| Crystal | Space group | Method | Result |
|---|---|---|---|
| gold(III) fluoride | P6122 | r2SCAN+rVV10 shifted to the HSE06 gap | real part of the refractive index at 589 nm with the electric field perpendicular to c 1.83; refractive index nc at 589 nm 2.09 |
| KHgSbS3 | C2/c | r2SCAN+rVV10 shifted to the HSE06 gap | RI at 589 nm (along b) 2.59; refractive index (589 nm, 26° from c) 2.72; refractive index at 589 nm for light polarized at 11° to a 2.73 |
| NaMgBr3 | P-6c2 | r2SCAN+rVV10 shifted to the HSE06 gap | real part of the refractive index at 589 nm with the electric field perpendicular to c 1.80; refractive index nc at 589 nm 1.82 |
| LiAgGaBr5 | C2/c | r2SCAN+rVV10 shifted to the HSE06 gap | refractive index (589 nm, 16° from c) 1.91; refractive index at 589 nm for light polarized at 40° to a 1.95; RI at 589 nm (along b) 1.99 |
| Ra2PoF2 | I4/mmm | r2SCAN shifted to the HSE06 gap + spin-orbit coupling | real part of the refractive index at 589 nm with the electric field perpendicular to c 2.56; refractive index nc at 589 nm 2.29 |
| RbKS | Pnma | r2SCAN+rVV10 shifted to the HSE06 gap | refractive index at 589 nm for light polarized along a 1.91; RI at 589 nm (along b) 1.90; refractive index nc at 589 nm 1.92 |
| Ba2Se3 | Cmc21 | r2SCAN+rVV10 shifted to the HSE06 gap | refractive index at 589 nm for light polarized along a 2.43; RI at 589 nm (along b) 5.05; refractive index nc at 589 nm 2.42 |
| KSrMnO4 | P212121 | r2SCAN+U shifted to the HSE06 gap | refractive index at 589 nm for light polarized along a 1.97; RI at 589 nm (along b) 1.94; refractive index nc at 589 nm 1.96 |
| CaCuO2 | Cmcm | r2SCAN shifted to the HSE06 gap | refractive index at 589 nm for light polarized along a 1.84; RI at 589 nm (along b) 2.06; refractive index nc at 589 nm 2.85 |
| Ca3BiP | Pmmn | r2SCAN shifted to the HSE06 gap + spin-orbit coupling | refractive index at 589 nm for light polarized along a 3.35; RI at 589 nm (along b) 3.82; refractive index nc at 589 nm 3.81 |
| C8H12CuN6O8 | P21/c | r2SCAN+rVV10 shifted to the HSE06 gap | n (λ = 589 nm, E nearly ⊥ ab) 1.60; refractive index at 589 nm for light polarized at 8° to a 1.69; RI at 589 nm (along b) 1.80 |
| Tl2BaCeCl8 | Pmmm | r2SCAN+rVV10 shifted to the HSE06 gap | refractive index at 589 nm for light polarized along a 2.07; RI at 589 nm (along b) 1.66; refractive index nc at 589 nm 1.96 |
| Bi2HgF12 | P-1 | r2SCAN+rVV10 shifted to the HSE06 gap | refractive index at 589 nm for light polarized at 44° to a 1.69; 589 nm refractive index along an indicatrix axis inclined at 53° to b 1.71; refractive index (589 nm, 52° from c) 1.72 |
| Ca12Co7FeO24 | P2 | r2SCAN+U shifted to the HSE06 gap | RI at 589 nm (along b) 2.12; refractive index at 589 nm for light polarized at 34° to a 2.12; refractive index (589 nm, 37° from c) 2.42 |
| Ti3Pt4Sb4 | I-42m | r2SCAN shifted to the HSE06 gap | real part of the refractive index at 589 nm with the electric field perpendicular to c 5.51; refractive index nc at 589 nm 5.42 |
| K4BeBi2 | R-3m | r2SCAN shifted to the HSE06 gap + spin-orbit coupling | real part of the refractive index at 589 nm with the electric field perpendicular to c 2.65; refractive index nc at 589 nm 3.38 |